First-principles data

[HSE06] cubic hafnium cobalt germanide Hf4Co7Ge6 in Im-3m, Ni_{Co} defect (6-fold site), 7.14% Ni: mean density of states in a window of roughly ±0.4 eV centred on E_F = 0.364 states/eV per atom
[HSE06] orthorhombic vanadium hafnium titanium oxide V4HfTiO10 in Amm2, N_{O} defect (next to 1 Hf and 2 V), 1 in 30: calculated width of the largest electronic gap close to E_F = 2.171 eV, calculated energy gap between occupied and unoccupied states = 2.171 eV, net spin magnetisation per cell = 23 μB, largest on-site spin moment = 1.645 μB